First-principles data

amorphous oxide of Ga and Zn in the atomic ratio 5:1, Ga atom (bonded to 5 O; 2.38 Å from the defect) at interstitial H (charge +1; as a hydroxyl; nearest metals Ga at 2.4 Å, Ga at 2.4 Å, Ga at 2.6 Å, Zn at 2.7 Å and Zn at 3.1 Å)
functional: r2SCAN
remark: not checked against measurements; a learned potential made the glass; without the cell's charged background, about 0.2 eV higher per unit of positive charge; with the core hole its sign may differ
initial-state Ga 1s binding-energy shift (relative to its element's mean in the defect-free film): -0.23 eV
initial-state Ga 1s binding-energy shift (relative to the same atom without the defect): -0.08 eV